Calculated properties

crystal & theory & energy relative to the starting structure [eV] \\
\hline
Si: the Si(001) surface with 1 C, 2 Si and 2 H added, structure 3e83ef & PBEsol & -1.97 \\